DFT results

Task: estimate the PBE0-D3(BJ)/SMD//B3LYP-D4 result for the rupture of the Sn–N linkage of SnF3-NHSn(OH)3, a molecular model of the oxidised tin nitride surface, by the F⁻ anion in aqueous medium (3 extra explicit H2O, [etchant] = 1 M, incoming ligand coordinates to the metal first) (remark: this method missed its lab check; includes the metal's uptake of water; the metal may hold too few waters; forms with a further bridge, which can be much lower, were left out).
Answer: reactant-complex free energy at 25 °C, referenced to the free reactants -151.0 kJ/mol, first transition-state free energy referenced to the reactants at infinite separation (tin–fluorine bond formation, 25 °C) -113.9 kJ/mol, free energy at 25 °C of the intermediate with the bond unbroken and a new non-aqua ligand on the metal centre, relative to the isolated reactants -188.9 kJ/mol, free energy of the second transition state with respect to the isolated reactants, Sn–O bond making and Sn–N bond breaking, 25 °C -77.4 kJ/mol and Gibbs energy ΔG of the post-reactive complex relative to the reactants at infinite separation (25 °C) -187.9 kJ/mol